First-principles data

Task: estimate the HSE06 on r2SCAN geometries result for an O atom (bonded to 4 In at 2.11 to 2.32 Å) in amorphous In-Ga-O with In:Ga = 3:1 (quenched structure 4, no defects) (remark: such values missed their lab check; a learned potential made the glass).
Answer: C_Q(¹⁷O) -1.55 MHz

Task: estimate the HSE06 on r2SCAN+rVV10 geometries result for polar orthorhombic (Pca21) ZrO2 with Ti on 25% of the cation sites (stress-free, one quasi-random Zr24Ti8O64 cell, uniform polarization reversal with oxygen crossing the cation planes, through Pbcm).
Answer: computed band gap E_g (at the transition state) 4.35 eV